Formula; Space group; Method; Result
TlCuPS3; P21/c, #14; DFT (r2SCAN); "S 3p orbital occupancy per atom 4.6; DOS-weighted average of E − E_VBM over occupied S 3p states -2.87 eV"
alamosite (lead(II) metasilicate); -; DFT (r2SCAN); "Pb 6s orbital occupancy per atom 1.8; DOS-weighted average of E − E_VBM over occupied Pb 6s states -5.38 eV; Pb 6p orbital occupancy per atom 1.0; DOS-weighted average of E − E_VBM over occupied Pb 6p states -3.09 eV; Si 3p orbital occupancy per atom 0.9; DOS-weighted average of E − E_VBM over occupied Si 3p states -4.93 eV"